Within ωB97M-V//PBE0-D3(BJ), the gas-phase reaction Ru(chd)(CO)3 → Ru(CO)3 + chd (chd: 1,3-cyclohexadiene) (remark: not checked against measurements) is found to have a reaction enthalpy at 298 K of 269.5 kJ/mol. the gas-phase reaction Be(OiPr)2 → BeH(OiPr) + Me2CO was studied in ωB97M(2)//PBE0-D3(BJ) (remark: not checked against measurements), where its reaction enthalpy at 298 K equals 180.7 kJ/mol. Within PBE0-D3(BJ), the gas-phase reaction AlH(CH3)Br → Al(CH3)Br + H (remark: not checked against measurements) is found to have a reaction enthalpy at 298 K of 328.4 kJ/mol and a reaction entropy at 298 K and 1 bar of 110 J/(mol K). the gas-phase reaction In(iPr)3 → InH(iPr)2 + propene was studied in ωB97M(2)//PBE0-D3(BJ) (remark: not checked against measurements), where its reaction enthalpy at 298 K equals 82.7 kJ/mol.